Computed values

| formula | symmetry | case | theory | remark | result |
|---|---|---|---|---|---|
| ordered Hf0.25Zr0.25Ti0.5NbGe | Amm2, No. 38 | 8 GPa | vdW-DF2 | - | calculated bandgap energy 0.00 eV |
| Fe6BP2 | P-62m, No. 189 | spin polarization neglected | AM05 | doubtful: it includes the strain energy of another functional's geometry | E − E_FM (reference started ferromagnetic) 99.84 meV per Fe atom |